With r²SCAN, we obtain for Ho8Rh5C12 (C2/m) a g(E_F) of 0.19 per eV per atom.